Formula & Symmetry & System & Functional & Remark & Result \\
\hline
pristine β-Si3N4(0001) & - & C atom (bonded to 3 H and Al) of intact adsorbed AlMe2(OiPr), adsorbed at an areal density of 0.67/nm² & r2SCAN ΔSCF on r2SCAN+rVV10 geometries & not checked against measurements; the surface is metastable, as it has a lower form; at best metastable, as a reacted form is lower & core-level C 1s binding-energy shift (relative to C bonded to 3 H and Al in gaseous AlMe2(OiPr), 1.95 Å from its heavy neighbour) 0.66 eV; initial-state part of the C 1s shift (relative to C bonded to 3 H and Al in gaseous AlMe2(OiPr), 1.95 Å from its heavy neighbour) 1.67 eV; final-state (screening) part of the C 1s shift (relative to C bonded to 3 H and Al in gaseous AlMe2(OiPr), 1.95 Å from its heavy neighbour) -1.01 eV \\
hydroxylated bixbyite Y2O3(111), with 3.1 bridging OH per nm² & - & C atom (in CHO2; bonded to H and 2 O) of reacted HCOOH (split into CHO2 (on Y) and H (on O)), coverage 0.52 per nm² & PBEsol ΔSCF on r2SCAN+rVV10 geometries & not checked against measurements; other products may be lower; less sure, as electrons probably drifted into a level that the hole pulls down & C 1s core-level shift relative to C bonded to H and 2 O in gas-phase HCOOH -3.10 eV \\
clean (001)-oriented monoclinic HfO2 surface & - & C atom (in C4F4; bonded to F and C, and to O of the surface) of reacted hexafluorobutadiene (split into C4F4 (on Hf and O) and 2 × F (on Hf)), adsorbed at an areal density of 0.95/nm² & r2SCAN ΔSCF on r2SCAN+rVV10 geometries & not checked against measurements; the surface is metastable, as it has a lower form; other products may be lower; less sure, as electrons probably drifted into a level that the hole pulls down & C 1s core-level shift with respect to C bound to 2 F and another C in gaseous C4F6 -0.38 eV; final-state contribution to the C 1s core-level shift relative to C bonded to 2 F and C in gas-phase C4F6 -1.65 eV \\
W(110) (clean surface) & - & C atom (in C6H5S; bonded to H and 2 C, and to W of the surface; C-C 1.44 Å, C-surface W 2.53 Å; one of 2 alike) of reacted PhSH (split into C6H5S (on W) and H (on W)), adsorbed at an areal density of 0.88/nm² & r2SCAN ΔSCF on r2SCAN+rVV10 geometries & not checked against measurements; other products may be lower & core-level C 1s binding-energy shift (relative to C bonded to H and 2 C in gaseous PhSH, which has several such atoms, after adding the adsorbate-free surface's work function) -0.56 eV; initial-state part of the C 1s shift (relative to C bonded to H and 2 C in gaseous PhSH, which has several such atoms, after adding the adsorbate-free surface's work function) 2.18 eV; final-state (screening) part of the C 1s shift (relative to C bonded to H and 2 C in gaseous PhSH, which has several such atoms, after adding the adsorbate-free surface's work function) -2.74 eV \\
OH/H-terminated Ge(100)-(2×1) (one of each per dimer, all OH on the same side of the dimer row) & - & C atom (in C5H2F6O2; bonded to 2 C and O) of reacted hexafluoroacetylacetone (enol) (turned into C5H3F6O3 (with OH from the slab, on Ge)), adsorbed at an areal density of 0.78/nm² & HSE06 ΔSCF on r2SCAN+rVV10 geometries & not checked against measurements; other products may be lower; less sure, as electrons probably drifted into a level that the hole pulls down & C 1s core-level shift vs. gas-phase hexafluoroacetylacetone (reference C bonded to O and 2 C, 1.31, 1.36 and 1.52 Å from its non-H neighbours) -2.60 eV \\
OH-terminated m-ZrO2(001) (7.5 bridging OH nm⁻²) & - & C atom (in C4H10Al; bonded to 2 H, C and Al; one of 2 alike) of the adsorbed product of the step O-H* + AlEt3 → O-AlEt2* + C2H6, adsorbed at an areal density of 0.93/nm² & HSE06 ΔSCF on r2SCAN+rVV10 geometries & not checked against measurements; the product may have lower forms & C 1s binding energy shift relative to C bonded to 2 H, C and Al in gas-phase triethylaluminum -1.35 eV \\
SiO2 on the polar faces of 4H-SiC (model 4) & - & C atom (bonded to 1 C at 1.52 Å and 3 Si at 1.96 to 2.01 Å; 1.6 Å from the defect's centre; 1.3 Å into the 4H-SiC from the interface at the Si face (0001) of 4H-SiC) at a regular C-C bond with added F (charge +1; 0.2 Å into the 4H-SiC from the interface at the Si face (0001) of 4H-SiC) in a stack & HSE06 ΔSCF & atoms' shifts narrowly missed their lab check; one small model of the interface; the passivant doesn't stay bonded at the defect; a bond of the stack has broken; the named bond stays whole, and another breaks & C 1s BE shift (reference: mean peak position inside defect-free 4H-SiC) 1.77 eV \\
a-SiO2 functionalized with OH at 4.1 groups/nm² & - & C atom (in C8H26N4Zr; bonded to 3 H and N; one of 8 alike) of reacted Zr(NMe2)4 (turned into C8H26N4Zr (with H2 from the slab, on O)), adsorbed at an areal density of 0.69/nm² & r2SCAN ΔSCF on r2SCAN+rVV10 geometries & not checked against measurements; one small patch, and a learned potential made the glass; the surface is metastable, as it has a lower form; other products may be lower & core-electron binding-energy shift, C 1s, relative to C bonded to 3 H and N in Zr(NMe2)4 gas, averaged over 8 such sites 0.49 eV; initial-state part of the C 1s shift (relative to C bonded to 3 H and N in gaseous Zr(NMe2)4, a mean over 8 such atoms) 1.07 eV; final-state (screening) component of the C 1s core-level shift relative to C bonded to 3 H and one N neighbour in gaseous tetrakis(dimethylamido)zirconium, averaged over 8 such atoms -0.58 eV \\
hydroxylated (001) face of anatase-phase TiO2 bearing 4.7 terminal OH groups per square nanometer & - & C atom (in C6H18N3Zr; bonded to 3 H and N; one of 6 alike) of the adsorbed product of the step O-H* + Zr(NMe2)4 → O-Zr(NMe2)3* + HNMe2, adsorbed at an areal density of 0.78/nm² & PBEsol ΔSCF on r2SCAN+rVV10 geometries & not checked against measurements; the real surface's full reconstruction is left out; the product may have lower forms & core-electron binding-energy shift, C 1s, relative to C bonded to 3 H and N in Zr(NMe2)4 gas, averaged over 8 such sites -0.21 eV \\
AlN(10-10) with one NH2 on each surface Al atom and one H on each surface N atom & - & C atom (in C5H7O2, which has no bond to the surface; bonded to H and 2 C) of reacted acetylacetone (enol) (split into C5H7O2 (with no bond to the surface) and H (on N)), adsorbed at an areal density of 1.08/nm² & r2SCAN ΔSCF on r2SCAN+rVV10 geometries & not checked against measurements; other products may be lower & C 1s XPS chemical shift vs. C bonded to H and 2 C in the free acetylacetone (Hacac) molecule -2.11 eV; initial-state part of the C 1s shift (relative to C bonded to H and 2 C in gaseous Hacac) -0.90 eV; final-state (screening) part of the C 1s shift (relative to C bonded to H and 2 C in gaseous Hacac) -1.21 eV \\
Cu(111) (clean surface) & - & C atom (bonded to 2 H and 2 C; one of 2 alike) of intact adsorbed trimethyl(pyrrolidino)silane, adsorbed at an areal density of 0.67/nm² & PBEsol ΔSCF on r2SCAN+rVV10 geometries & not checked against measurements & core-level C 1s binding-energy shift (relative to C bonded to 2 H and 2 C in gaseous SiMe3(NC4H8), after adding the adsorbate-free surface's work function) -0.87 eV \\
Ir(111) (clean surface) & - & C atom (in C14H17Ru; bonded to H, 2 C and Ru; one of 4 alike) of reacted Ru(EtCp)2 (split into C14H17Ru (on Ir) and H (on Ir)), adsorbed at an areal density of 0.98/nm² & RPBE ΔSCF on r2SCAN+rVV10 geometries & not checked against measurements; other products may be lower; a charge-transfer final state, so the main line may lie higher & core-level C 1s binding-energy shift (relative to C bonded to H, 2 C and Ru in gaseous Ru(EtCp)2, a mean over 8 such atoms, after adding the adsorbate-free surface's work function) 0.14 eV \\
clean surface of Al2O3 in the amorphous phase & - & C atom (in C2H6Ga; bonded to 3 H and Ga; one of 2 alike) of reacted GaMe3 (split into C2H6Ga (on O) and CH3 (on Al)), adsorbed at an areal density of 0.90/nm² & HSE06 ΔSCF on r2SCAN+rVV10 geometries & not checked against measurements; one small patch, and a learned potential made the glass; other products may be lower & C 1s core-level shift (CLS) referenced to C with 3 H and one Ga as bonded neighbors in the free TMGa molecule -0.36 eV \\
bare Cu2O(111) & - & C atom (in C11H19O2; bonded to O and 2 C; one of 2 alike) of reacted 2,2,6,6-tetramethyl-3,5-heptanedione (enol) (split into C11H19O2 (on Cu) and H (on O)), coverage 0.81 per nm² & HSE06 ΔSCF on r2SCAN+rVV10 geometries & not checked against measurements; another termination may be more stable; the surface is metastable, as it has a lower form; includes a rearrangement of the slab; other products may be lower; less sure, as electrons probably drifted into a level that the hole pulls down & core-level C 1s binding-energy shift (relative to C bonded to O and 2 C in gaseous Hthd, a mean over 2 such atoms) -0.55 eV \\
Co(0001) (clean surface) & - & C atom (bonded to H and 2 C, and to Co of the surface; one of 3 alike) of intact adsorbed benzotriazole, adsorbed at an areal density of 1.19/nm² & PBEsol ΔSCF on r2SCAN+rVV10 geometries & not checked against measurements & core-level C 1s binding-energy shift (relative to C bonded to H and 2 C in gaseous benzotriazole, a mean over 3 such atoms, after adding the adsorbate-free surface's work function) -0.87 eV \\
Mo(110) (clean surface) & - & C atom (bonded to N and 3 C; one of 2 alike) of intact adsorbed Mo(NtBu)2(NMe2)2, adsorbed at an areal density of 0.65/nm² & r2SCAN ΔSCF on r2SCAN+rVV10 geometries & not checked against measurements; at best metastable, as a reacted form is lower & core-level C 1s binding-energy shift (relative to C bonded to N and 3 C in gaseous Mo(NtBu)2(NMe2)2, after adding the adsorbate-free surface's work function) -0.30 eV; initial-state part of the C 1s shift (relative to C bonded to N and 3 C in gaseous Mo(NtBu)2(NMe2)2, after adding the adsorbate-free surface's work function) 1.46 eV; final-state (screening) part of the C 1s shift (relative to C bonded to N and 3 C in gaseous Mo(NtBu)2(NMe2)2, after adding the adsorbate-free surface's work function) -1.76 eV \\
OH/H-terminated Si(100)-(2×1) (one of each per dimer, all OH on the same side of the dimer row) & - & C atom (in C11H24N3Zr; bonded to 3 H and N; C-N 1.45 Å; one of 2 alike) of reacted ZrCp(NMe2)3 (turned into C11H24N3Zr (with H from the slab, on O)), adsorbed at an areal density of 0.85/nm² & HSE06 ΔSCF on r2SCAN+rVV10 geometries & not checked against measurements; the surface is metastable, as it has a lower form; other products may be lower & C 1s core-level shift relative to C bonded to 3 H and N in gas-phase ZrCp(NMe2)3 -1.45 eV \\
4H-SiC & P63mc & Sc on Si's site next to interstitial H, 4H polytype, charge 0, on the Si site with 4 C at 1.88 to 1.89 Å, atom: C with 3 Si at 1.83 to 1.84 Å and 1 Sc at 2.11 Å, 2.1 Å from the defect & HSE06 ΔSCF on r2SCAN geometries & such values missed their lab check & C 1s core-level shift relative to the same site in the perfect crystal -0.94 eV; C 1s binding energy minus its site-averaged value in the defect-free lattice -0.96 eV \\
dimerized (100) surface of Si0.5Ge0.5 with (2×1) periodicity and one hydrogen atom adsorbed on each dimer atom & - & C atom (in C6H18AlN3; bonded to 3 H and N; C-N 1.49 Å; one of 2 alike) of reacted Al(NMe2)3 (inserted into a surface Ge-Si bond), adsorbed at an areal density of 0.82/nm² & HSE06 ΔSCF on r2SCAN+rVV10 geometries & not checked against measurements; one random arrangement of the alloy; other products may be lower & C 1s core-electron binding energy shift (ΔCEBE) from C bonded to 3 H and N in an isolated Al(NMe2)3 molecule -0.44 eV \\